DFT results

When CaZrO3 perovskite ((110) film at +2% biaxial strain, space group Pnma, pseudocubic axes a ≤ b) is calculated with DFT-PBEsol (remark: the same calculation in r2SCAN+rVV10 missed its lab check; r2SCAN+rVV10 missed a lab check of how strain shifts anatase's soft mode), the soft-mode frequency along a is 166 cm-1, the soft-mode frequency along b is 166 cm-1, the soft-mode frequency along c is 75 cm-1, the soft-mode share of the ionic permittivity along a is 0.15, the soft-mode share of the ionic permittivity along b is 0.15 and the soft-mode share of the ionic permittivity along c is 0.75.